Computed values

rock-salt aluminium nitride, at 3 GPa / PET-MAD-S 1.6 (machine-learned potential) / enthalpy relative to the wurtzite phase 117.1 meV/atom